Calculated properties

Calculations on YPd5Te (space group P4/mmm) with DFT-PBEsol yield a DOS within ~0.4 eV of E_F of 0.359 states/eV per atom.
Calculations on a neutral Zn-on-Cu antisite in Ca3Cu2Zn2Sb4 (space group P-3m1) (44 atoms per supercell) with TASK yield a DOS within ~0.4 eV of E_F of 0.189 states/eV per atom.
Calculations on Bi substituting for Sb in Sc2SbSe (space group P-6m2) (1 in 12) with HISS yield a DOS within ~0.4 eV of E_F of 0.335 states/eV per atom.
With mBEEF, we obtain for a neutral Ni-on-As antisite in NiZnAs (space group F-43m) (24-atom cell) a DOS within ~0.4 eV of E_F of 0.500 states/eV per atom.
With WC, we obtain for Co2WGe2 (space group Fmmm) a DOS within ~0.4 eV of E_F of 0.894 states/eV per atom.
With DFT-r2SCAN, we obtain for a Si atom occupying a C lattice site (site 6 of 7) in Ta4Nb2VC7 (space group R3m) (with 4.76% silicon) a DOS within ~0.4 eV of E_F of 0.359 states/eV per atom.
With DFT-PBEsol, we obtain for an Al atom occupying a Co lattice site in Y2CoAg (space group P4/mmm) (substitution level 1/8) a DOS within ~0.4 eV of E_F of 0.734 states/eV per atom, a spin polarization ratio near the Fermi energy of -4.12 % and a largest atomic spin magnetic moment of 0.853 μB.
Calculations on a Rb atom occupying a Ba lattice site in BaSi2 (space group P6/mmm) (substitution level 1/12) with OFR2 yield a DOS within ~0.4 eV of E_F of 0.527 states/eV per atom.
Calculations on antiperovskite MgCo3C with DFT-PBEsol yield a DOS within ~0.4 eV of E_F of 0.912 states/eV per atom, a spin polarization ratio near the Fermi energy of -28.31 % and a largest atomic spin magnetic moment of 0.380 μB.
Calculations on an O atom occupying a S lattice site (site 2 of 2) in BaHf4S8 (space group R-3m) (substitution level 1/16) with DFT-r2SCAN yield a DOS within ~0.4 eV of E_F of 0.331 states/eV per atom.
With r2SCAN+rVV10, we obtain for HfCoSi (space group P4/nmm) a DOS within ~0.4 eV of E_F of 0.564 states/eV per atom.
Calculations on the neutral Rh vacancy (site 2 of 4) in Rh4Cu2B3 (space group Amm2) (36 atoms per supercell) with DFT-HSE06 yield a DOS within ~0.4 eV of E_F of 0.218 states/eV per atom.
With vdW-DF-cx, we obtain for Ca5GaGe2 (space group I4/mcm) (remark: doubtful: the average over energy may be far from the value at the Fermi level itself, and can even change the other way) a DOS within ~0.4 eV of E_F of 0.628 states/eV per atom.
With r2SCAN+D3(BJ), we obtain for a neutral In interstitial in SrMg6In6 (space group C2/m) (26 atoms per supercell) a DOS within ~0.4 eV of E_F of 0.326 states/eV per atom.
Calculations on a Pt atom occupying a Ge lattice site (site 2 of 3) in IrGe4 (space group P3121) (substitution level 1/24) with r2SCAN+rVV10+SOC yield a DOS within ~0.4 eV of E_F of 0.261 states/eV per atom.
With DFT (LDA), we obtain for MgCu2V2O8 (space group C2/m) (remark: not the ground state) a DOS within ~0.4 eV of E_F of 0.381 states/eV per atom and a largest atomic spin magnetic moment of 0.000 μB.